Simulation summary

We ran r2SCAN+rVV10 on Si substituting for O (site 1 of 2) in Rh2O3(II)-type Fe2O3 in Pbcn (1 in 24) (remark: doubtful: it includes the strain energy of another functional's geometry) and found that its substitution energy is -0.17 eV. We ran PET-OMat-S (machine-learned potential) on an Al substitutional on B in Ca₃BSbO₃ in No. 194 (1 out of 6) and found that its substitution energy is 0.92 eV. When a Ga substitutional on B (9-fold site) in Ba₂Pd₅B₄ in No. 12 (1 out of 12) is calculated with PET-OMat-S (machine-learned potential), the substitution energy is 0.50 eV. We ran r²SCAN on Cl substituting for S (next to 3 Sn) in a sheet of TaSn2S4Se2 (1 in 12) and found that its substitution energy is -0.54 eV. When a Zr substitutional on Hf (14-fold site) in Hf₃Ru₄Al in No. 166 (1 out of 12) is calculated with GGA-PBEsol, the substitution energy is 0.21 eV. When an As substitutional on Se (3-fold site) in RbTlCdSe₂ in No. 12 (1 out of 12) is calculated with r2SCAN+D4 (remark: doubtful: it includes the strain energy of another functional's geometry), the substitution energy is 2.09 eV. We ran rVV10 on a Ga substitutional on Si in NbSiSe in No. 129 (1 out of 8) and found that its substitution energy is 0.45 eV. When Ta substituting for Ca in cubic CaSiO3 perovskite in Pm-3m (1 in 8) is calculated with rVV10 (remark: doubtful: it includes the strain energy of another functional's geometry), the substitution energy is 9.58 eV.